Computed values

Q: What does r²SCAN give for intermetallic V$_9$In$_2$Bi(11$\bar{2}$1) surface [#165]?
A: The E$_{surf}$ is 1.85 J m⁻².